Q: What does DFT (PBE) give for ordered Mg0.5Zn0.5O [#156] (remark: doubtful: it includes the strain energy of another functional's geometry)?
A: The ΔH_f is -2.0 eV/atom.

Q: What does DFT (PBEsol) give for LiAgH3 [R3c] (remark: doubtful: it includes the strain energy of another functional's geometry)?
A: The ΔH_f is 0.0 eV/atom.

Task: estimate the DFT (PBEsol) result for V2HfCN2 [I4/mmm].
Answer: ΔH_f -1.0 eV/atom

Task: estimate the WC result for Pt4HfSi3 [Pm].
Answer: ΔH_f -0.7 eV/atom

Q: What does DFT (PBE) give for ordered Cd0.5Mg0.5WO4 [#3]?
A: The ΔH_f is -2.1 eV/atom.

Q: What does MS2 give for ordered Sn0.5Ge0.5 [#186] (remark: doubtful: it includes the strain energy of another functional's geometry)?
A: The ΔH_f is 0.0 eV/atom.

Q: What does DFT (PBE) give for As2In3N [#44]?
A: The ΔH_f is 0.0 eV/atom.

Task: estimate the DFT (PBEsol) result for NiAs-type zirconium monotelluride.
Answer: ΔH_f -0.9 eV/atom

Task: estimate the DFT (PBEsol) result for BiCu2Sn [#187].
Answer: ΔH_f 0.0 eV/atom

Q: What does r2SCAN meta-GGA give for CdO7PbSi2 [#5] (remark: doubtful: it includes the strain energy of another functional's geometry)?
A: The ΔH_f is -2.2 eV/atom.

Q: What does r2SCAN meta-GGA give for ordered GaP0.875As0.125 [#8]?
A: The ΔH_f is -0.5 eV/atom.

Q: What does r2SCAN meta-GGA give for CSi3Sn2 [#156]?
A: The ΔH_f is 0.4 eV/atom.

Q: What does SevenNet-0 (machine-learned potential) give for cubic barium metastannate?
A: The ΔH_f is -2.2 eV/atom.

Q: What does MACE-MPA-0 (machine-learned potential) give for Ca2GaLiO4 [#123]?
A: The ΔH_f is -2.3 eV/atom.

Q: What does r2SCAN meta-GGA give for Al2CuNi2 [#139] (remark: doubtful: it includes the strain energy of another functional's geometry)?
A: The ΔH_f is -0.4 eV/atom.

Q: What does r2SCAN meta-GGA give for Li6PSbTe8 [#38]?
A: The ΔH_f is -0.6 eV/atom.

Task: estimate the PBE+D3 result for N8Pb3Si3 [#146].
Answer: ΔH_f 0.2 eV/atom

Task: estimate the vdW-DF-cx result for 4H-zinc monosulfide (remark: doubtful: it includes the strain energy of another functional's geometry).
Answer: ΔH_f -0.8 eV/atom
Experiment gives ZnS (zinc blende, F-43m) a formation enthalpy of -203 kJ/mol, or -1.05 eV/atom (298 K).

Q: What does revPBE give for Co9Fe [#187] (remark: doubtful: it includes the strain energy of another functional's geometry)?
A: The ΔH_f is 0.0 eV/atom.

Q: What does PBE+U give for lutetium nickelate (LuNiO3) [#62]?
A: The ΔH_f is -2.5 eV/atom.

Task: estimate the DFT (PBEsol) result for ClOPSb2 [#129].
Answer: ΔH_f -0.7 eV/atom

Task: estimate the DFT-LDA result for Co2IrNi [#156] (remark: doubtful: it includes the strain energy of another functional's geometry).
Answer: ΔH_f 0.1 eV/atom

Q: What does SCAN give for Si4Ta3Zr [#6] (remark: doubtful: it includes the strain energy of another functional's geometry)?
A: The ΔH_f is -0.5 eV/atom.

Q: What does rSCAN give for C3Ge2Si5 [#160] (remark: doubtful: it includes the strain energy of another functional's geometry)?
A: The ΔH_f is 0.2 eV/atom.

Task: estimate the r2SCAN meta-GGA result for NbSe2Te2W [#156] (remark: doubtful: it includes the strain energy of another functional's geometry).
Answer: ΔH_f -0.5 eV/atom

Q: What does PET-OMat-S (machine-learned potential) give for AlFe6N2P [#121]?
A: The ΔH_f is -0.3 eV/atom.

Q: What does r2SCAN meta-GGA give for ordered HgSe0.5Te0.5 [#115]?
A: The ΔH_f is -0.2 eV/atom.

Q: What does MS2 give for Ca2La [#227]?
A: The ΔH_f is 0.3 eV/atom.

Q: What does SevenNet-0+D3(BJ) (machine-learned potential) give for ordered MoSe1.25Te0.75 [#6]?
A: The ΔH_f is -0.6 eV/atom.

Q: What does MACE-MPA-0 (machine-learned potential) give for Fe2Hf [#227]?
A: The ΔH_f is -0.4 eV/atom.

Q: What does DFT-LDA give for S3SnTeW [#11] (remark: doubtful: it includes the strain energy of another functional's geometry)?
A: The ΔH_f is -0.4 eV/atom.

Task: estimate the DFT (PBE) result for Sr2HfRuO6 [I4/m] (remark: doubtful: it includes the strain energy of another functional's geometry).
Answer: ΔH_f -2.6 eV/atom